Task: estimate the DFT (r2SCAN) result for BC3Y3 (space group P4/mmm).
Answer: 4d orbital population per Y atom (occupied states) 1.8, 2p orbital population per B atom (occupied states) 2.3, 2p orbital population per C atom (occupied states) 3.4 and occupied C 2p band centre relative to EF -2.46 eV

Q: What does DFT (r2SCAN) give for CaSn2 (space group Cmmm)?
A: The 5s orbital population per Sn atom (occupied states) is 1.7, the occupied Sn 5s band centre relative to EF is -6.97 eV, the 5p orbital population per Sn atom (occupied states) is 2.9 and the occupied Sn 5p band centre relative to EF is -2.54 eV.